First-principles data

According to HSE06, Cd1 Sn3 Te4 (space group Cmmm) has a theoretical band-gap energy of 0.00 eV. In experiments on Cd1 Sn3 Te4 (rock salt, Fm-3m), the optical gap is 0.8 eV (film, direct, optical transmittance).